Calculated properties

Calculations on a pair made of a La-for-Hf substitution and a La-for-Zr substitution in HfZrO4 (HZO) (Pc) (polar orthorhombic phase, Hf and Zr in alternate (001) planes, charge 0, atom: O with 1 Hf at 2.06 Å, 1 Zr at 2.06 Å and 2 La at 2.42 to 2.43 Å, 2.4 Å from the defect) with PBEsol ΔSCF on r2SCAN geometries (remark: such values missed their lab check) yield a ΔE_B(O 1s) relative to the same site in the perfect lattice of -0.41 eV and an O 1s XPS chemical shift vs. the mean of all oxygen sites in the defect-free crystal of -0.18 eV.
Calculations on a hydroxyl's O at interstitial H (charge +1) in Ga2O3 in the amorphous state with HSE06 ΔSCF on r2SCAN geometries (remark: a learned potential made the glass; without the cell's charged background, about 0.2 eV higher per unit of positive charge; some sites include a lasting rearrangement of the glass) yield a mean O 1s binding energy of 31 sites minus that of all O atoms in the defect-free film of 1.40 eV, an O 1s core-level binding energy shift relative to the O average in the defect-free film (minimum over 31 sites) of 0.75 eV, a ΔBE(O 1s) relative to the O mean in the defect-free film (max of 31 sites) of 2.02 eV, an O 1s BE shift vs. the defect-free film's O mean (average of the 26 sites with 2 Ga as bonded neighbors) of 1.41 eV and an O 1s BE shift vs. the defect-free film's O mean (average of the 5 sites with 3 Ga as bonded neighbors) of 1.37 eV.
Calculations on an O atom (bonded to 1 Al at 1.88 Å, 1 Zn at 1.94 Å and 1 In at 2.11 Å; bonded to the added Al; 1.3 Å into the amorphous In3GaZn2O8 from the interface) at Al on In's site with added H (charge +1; 0.6 Å into the amorphous In3GaZn2O8 from the interface) in a stack of amorphous HfO2 on an amorphous In3GaZn2O8 substrate with HSE06 ΔSCF (remark: atoms' shifts narrowly missed their lab check; one small model of the interface) yield an O 1s core-electron binding energy shift (ΔCEBE), zeroed at the interior average of the amorphous In3GaZn2O8 film without the defect of -0.08 eV.
Calculations on an O atom (neighbours In at 2.11 Å (which has 6 O), In at 2.11 Å (6 O), In at 2.18 Å (6 O), In at 2.50 Å (5 O); 2.36 Å from the defect) at interstitial H (charge -1; as H on metal; nearest metals In at 1.8 Å, In at 2.3 Å, Ga at 2.4 Å, Ga at 2.6 Å and Ga at 2.9 Å) in non-crystalline In-Ga oxide of metal composition In:Ga = 3:1 with LAK ΔSCF on r2SCAN geometries (remark: not checked against measurements; a learned potential made the glass; it may ionize in a larger cell; usually not the lowest form at this charge; without the cell's charged background, about 0.2 eV higher per unit of positive charge) yield a ΔBE(O 1s) relative to the O mean in the defect-free film of -1.06 eV.
Calculations on a pair made of a Mg-for-Hf substitution and a Zr-for-Hf substitution in baddeleyite-type hafnia (charge -2, atom: O with 1 Zr at 1.99 Å, 1 Hf at 2.07 Å and 1 Mg at 2.07 Å, 2.0 Å from the defect) with HSE06 ΔSCF on r2SCAN geometries (remark: such values missed their lab check) yield a ΔE_B(O 1s) relative to the same site in the perfect lattice of -0.97 eV and an O 1s XPS chemical shift vs. the mean of all oxygen sites in the defect-free crystal of -1.23 eV.
With LAK ΔSCF on r2SCAN geometries, we obtain for an O atom (neighbours Ga at 1.83 Å (which has 4 O), Ga at 1.94 Å (5 O), Ga at 1.96 Å (4 O); 2.61 Å from the defect) at an O vacancy holding two H (charge 0; as two H on metals; the missing O was bonded to 3 Ga; nearest metals Ga at 1.8 Å, Ga at 2.1 Å, Ga at 2.2 Å, Ga at 3.1 Å and Zn at 3.4 Å) in amorphous Ga-Zn oxide (Ga:Zn = 5:1) (remark: not checked against measurements; a learned potential made the glass) a ΔBE(O 1s) relative to the O mean in the defect-free film of 0.48 eV.
With PBEsol ΔSCF on r2SCAN+rVV10 geometries, we obtain for an O atom (bonded to 2 Si of the surface) of reacted SOCl2 (split into Cl2S (with no bond to the surface) and O (on Si)) on Si(100)-(2×1), with one OH and one H on each dimer, and every OH on the same side of the row (coverage 0.85 per nm²) (remark: not checked against measurements; the surface is metastable, as it has a lower form; other products may be lower) an O 1s core-level shift (CLS) from the line of O bound to S in gas-phase SOCl2 of -3.49 eV.
Calculations on an O atom (bonded to 3 Al at 1.74 to 1.90 Å; 3.6 Å into the amorphous Al2O3 from the electrode's outer plane) in a stack of TaN(001)/a-Al2O3/TaN(001) stack with r2SCAN ΔSCF (remark: atoms' shifts narrowly missed their lab check; one small model of the interface; the stack has a lower, rebuilt form; the shift's zero is unsure by a few tenths of an eV) yield an O 1s binding energy shift relative to the average in amorphous Al2O3 at 3 to 5.5 Å from the metal of -0.38 eV.
Calculations on an O atom (neighbours Ga at 1.82 Å (which has 4 O), Zn at 1.89 Å (3 O), Ga at 1.91 Å (4 O); 2.81 Å from the defect) at an O vacancy (charge 0; the missing O was bonded to 2 Ga and 1 Zn; nearest metals Zn at 1.4 Å, Ga at 1.7 Å, Ga at 3.0 Å, Ga at 3.1 Å and Ga at 3.4 Å) in non-crystalline Ga-Zn oxide of metal composition Ga:Zn = 1:1 with HSE06 ΔSCF on r2SCAN geometries (remark: not checked against measurements; a learned potential made the glass) yield a ΔBE(O 1s) relative to the O mean in the defect-free film of 0.51 eV.
Calculations on an added O atom (bonded to 2 Si at 1.61 to 1.63 Å with an angle of 123°; 0.5 Å into the amorphous Si3N4 from the interface) at interstitial O (charge 0; 0.5 Å into the amorphous Si3N4 from the interface) in a stack of Si3N4 capped with SiO2 with r2SCAN ΔSCF on HSE06 geometries (remark: atoms' shifts narrowly missed their lab check; one small model of the interface; includes this model's interface dipole) yield an O 1s core-electron binding energy shift (ΔCEBE), zeroed at the interior average of the amorphous SiO2 film without the defect of -0.74 eV.
Calculations on an O atom (of a hydroxyl; neighbours Ga at 1.84 Å (which has 4 O), Ga at 1.89 Å (5 O); H at 1.027 Å; 1.03 Å from the defect) at interstitial H (charge +1; as a hydroxyl; nearest metals Ga at 2.3 Å, Ga at 2.5 Å, In at 2.8 Å, Ga at 2.8 Å and In at 3.3 Å) in amorphous In-Ga oxide (In:Ga = 1:5) with LAK ΔSCF on r2SCAN geometries (remark: a learned potential made the glass; includes a lasting rearrangement of the glass; without the cell's charged background, about 0.2 eV higher per unit of positive charge) yield a ΔBE(O 1s) relative to the O mean in the defect-free film of 1.12 eV.
Calculations on an O atom (bonded to C; O-C 1.18 Å; one of 4 alike) of intact adsorbed dicobalt hexacarbonyl tert-butylacetylene on clean Ir(111) (coverage 0.63 per nm²) with r2SCAN ΔSCF on r2SCAN+rVV10 geometries (remark: not checked against measurements; partly dissociated, with a bond stretched by over 18%; at best metastable, as a reacted form is lower) yield a ΔE_B(O 1s) + Φ(adsorbate-free surface), relative to gaseous Co2(CO)6(HC≡CtBu), O bonded to C of -3.02 eV, an initial-state part of the O 1s shift (relative to O bonded to C in gaseous CCTBA, after adding the adsorbate-free surface's work function) of -0.45 eV and a final-state (screening) part of the O 1s shift (relative to O bonded to C in gaseous CCTBA, after adding the adsorbate-free surface's work function) of -2.57 eV.